Calculated properties

Si–O bond cleavage in SiF3-OSi(OH)F2 (a cluster model of SiO2) by F⁻ in aqueous solution, 3 additional explicit H₂O, etchant at 1 mol L⁻¹, associative reaction path by LC-ωPBE-D3(BJ)/SMD//B3LYP-D4 (remark: this method missed its lab check; in ωB97M-V/SMD it lies below a neighboring minimum, so is no barrier from that side) → Gibbs free energy of TS3 (H transfer) relative to the separated reactants at 25 °C -15.0 kJ mol⁻¹
HF-induced splitting of Si(GeH3)(OH)2-GeH3 (SiGe model cluster) at its Si–Ge bond under aqueous conditions, 3 additional explicit H₂O, etchant at 1 mol L⁻¹, associative reaction path by ωB97M-V/SMD//B3LYP-D4 (remark: this method missed its lab check; in ωB97M-V/SMD it lies below a neighboring minimum, so is no barrier from that side) → Gibbs free energy of TS3 (H transfer) relative to the separated reactants at 25 °C 33.0 kJ mol⁻¹
aqueous cleavage of the Ge-Ge bond of Ge(OH)2-Ge on an edge of a ten-atom cage cut from germanium and capped with H, as on a (100) face (a cluster model of germanium) by HF, 3 additional explicit H₂O, etchant at 1 mol L⁻¹, associative reaction path by ωB97M-V/C-PCM//B3LYP-D4 (remark: this method missed its lab check; in ωB97M-V/SMD it lies below a neighboring minimum, so is no barrier from that side) → Gibbs free energy of TS3 (H transfer) relative to the separated reactants at 25 °C 123.9 kJ mol⁻¹, ΔG(TS4) vs. separated reactants (H transfer, 25 °C) 117.5 kJ mol⁻¹
aqueous-phase attack of the HF2⁻ ion that cleaves the Si–N bond of Si(OH)F2-NHSiH3 (a cluster representing silicon nitride), 3 additional explicit H₂O, etchant at 1 mol L⁻¹, associative reaction path by r2SCAN-D4/SMD//B3LYP-D4 (remark: this method missed its lab check; no saddle was found, so a constrained structure stands in for it; in ωB97M-V/SMD it lies below a neighboring minimum, so is no barrier from that side) → Gibbs free energy change from the isolated reactants to transition state 3 (silicon–nitrogen bond scission) at 25 °C -17.3 kJ mol⁻¹
aqueous Si–N cleavage in a silicon nitride cluster model (ring Si(OH)2NH(SiH2NH)3, site Si(OH)2-NH, etching species HF2⁻), 3 additional explicit H₂O, etchant at 1 mol L⁻¹, associative reaction path by LC-ωPBE-D3(BJ)/SMD//B3LYP-D4 (remark: this method missed its lab check; in ωB97M-V/SMD it lies below a neighboring minimum, so is no barrier from that side) → Gibbs free energy change from the isolated reactants to transition state 3 (silicon–nitrogen bond scission) at 25 °C 22.9 kJ mol⁻¹
cleavage of the Si–N bond in the silicon nitride model cluster Si(OH)3-NHSiH3 by aqueous OH⁻ in the presence of N(CH3)4⁺, associative mechanism, 3 additional explicit waters, preformed etchant complex at 1 mol/L by ωB97M-V/C-PCM//B3LYP-D4 (remark: this method missed its lab check; in ωB97M-V/SMD it lies below a neighboring minimum, so is no barrier from that side) → Gibbs free energy of TS3 (Si-N bond cleavage and H transfer) relative to the separated reactants at 25 °C 21.4 kJ mol⁻¹
neutral Si–N hydrolysis of Si(NHSiH3)2(NH2)-NHSiH3 (Si3N4 cluster model) in water, associative pathway in pure water, 3 extra explicit H2O by ωB97M-V/SMD//B3LYP-D4 (remark: this method missed its lab check; in ωB97M-V/SMD it lies below a neighboring minimum, so is no barrier from that side) → Gibbs free energy change from the isolated reactants to transition state 3 (silicon–nitrogen bond scission) at 25 °C 25.1 kJ mol⁻¹
neutral Si–N hydrolysis of Si(NH2)(OH)2-NH2 (Si3N4 cluster model) in water, associative pathway in pure water, 3 extra explicit H2O by ωB97M-V/C-PCM//B3LYP-D4 (remark: this method missed its lab check; in ωB97M-V/SMD it lies below a neighboring minimum, so is no barrier from that side) → ΔG(separated reactants → TS3) at 25 °C with 2 H transfers in TS3 53.7 kJ mol⁻¹
aqueous cleavage of the Si-N bond of Si(SiH3)2(NH2)-NHSiH3 (a cluster model of silicon-rich nitride) by acid hydrolysis with H3O⁺, 3 additional explicit H₂O, etchant at 1 mol L⁻¹, associative reaction path by ωB97M-V/C-PCM//B3LYP-D4 (remark: this method missed its lab check; no saddle was found, so a constrained structure stands in for it) → Gibbs free energy change from the isolated reactants to transition state 3 (silicon–nitrogen bond scission) at 25 °C -20.4 kJ mol⁻¹
aqueous cleavage of the Zn-O bond of Zn(OH)(H2O)2-OGa(OH)2(H2O) (a cluster model of an oxide of In, Ga, Zn or Sn, such as IGZO or ITO) by oxalic acid, pathway with the entering group first bound to the metal, at 1 M etchant with 3 more explicit waters by ωB97M-V/C-PCM//B3LYP-D4 (remark: this method missed its lab check; in ωB97M-V/SMD it lies below a neighboring minimum, so is no barrier from that side; a structure keeps a stray imaginary mode; includes the metal's uptake of water; the metal may hold too few waters; forms with a further bridge, which can be much lower, were left out) → Gibbs free energy of TS3 (H transfer) relative to the separated reactants at 25 °C -64.9 kJ mol⁻¹
Ge-Ge bond-breaking step in germanium etching by aqueous F⁻ (cluster model GeH2(OH)-GeH3), 3 additional explicit H₂O, etchant at 1 mol L⁻¹, associative reaction path by ωB97M-V/C-PCM//B3LYP-D4 (remark: this method missed its lab check; no saddle was found, so a constrained structure stands in for it; in ωB97M-V/SMD it lies below a neighboring minimum, so is no barrier from that side) → Gibbs energy ΔG of transition state 3 (germanium–oxygen bond formation) at 25 °C with respect to the reactants at infinite separation 101.0 kJ mol⁻¹
aqueous-phase attack of the H2PO4⁻ ion that cleaves the Si–N bond of Si(NH2)2F-NHSiH3 (a cluster representing silicon nitride), 3 additional explicit H₂O, etchant at 1 mol L⁻¹, associative reaction path by r2SCAN-D4/SMD//B3LYP-D4 (remark: this method missed its lab check; no saddle was found, so a constrained structure stands in for it) → Gibbs free energy change from the isolated reactants to transition state 3 (silicon–nitrogen bond scission) at 25 °C 9.9 kJ mol⁻¹
aqueous cleavage of the Ge-Ge bond of Ge(GeH3)(OH)2-GeH3 (a cluster model of germanium) by HF with H3O⁺, associative mechanism, 3 additional explicit waters, preformed etchant complex at 1 mol/L by LC-ωPBE-D3(BJ)/SMD//B3LYP-D4 (remark: this method missed its lab check; in ωB97M-V/SMD it lies below a neighboring minimum, so is no barrier from that side) → ΔG(separated reactants → TS3) at 25 °C with 2 H transfers in TS3 148.5 kJ mol⁻¹
cleavage of the Si–N bond in the silicon nitride model cluster SiF3-NHSiH3 by aqueous OH⁻ in the presence of N(CH3)4⁺, associative mechanism, 3 additional explicit waters, preformed etchant complex at 1 mol/L by ωB97M-V/SMD//B3LYP-D4 (remark: this method missed its lab check; in ωB97M-V/SMD it lies below a neighboring minimum, so is no barrier from that side) → Gibbs free energy of TS3 (H transfer) relative to the separated reactants at 25 °C -32.3 kJ mol⁻¹, TS4 Gibbs energy ΔG referenced to the separate reactants at 25 °C (Si–N bond rupture) -41.5 kJ mol⁻¹
HCl-induced splitting of InCl2(H2O)-AsH2 (InAs model cluster) at its In–As bond under aqueous conditions, 3 additional explicit water molecules, 1 M preassociated etchant, incoming ligand binds to the metal first by r2SCAN-D4/SMD//B3LYP-D4 (remark: this method missed its lab check; in ωB97M-V/SMD it lies below a neighboring minimum, so is no barrier from that side; the vibrations don't confirm a saddle; includes the metal's uptake of water; the metal may hold too few waters) → Gibbs free energy change from the isolated reactants to transition state 3 (indium–arsenic bond scission) at 25 °C 6.6 kJ mol⁻¹
splitting of the SiF-Si bond by HF2⁻ beneath the dimer of a water-solvated nine-atom Si(100) cage with dangling bonds saturated by hydrogen, 3 additional explicit H₂O, etchant at 1 mol L⁻¹, associative reaction path by ωB97M-V/C-PCM//B3LYP-D4 (remark: this method missed its lab check; no saddle was found, so a constrained structure stands in for it) → third transition-state free energy at 25 °C for silicon–fluorine bond formation with hydrogen transfer, referenced to infinitely separated reactants 67.2 kJ mol⁻¹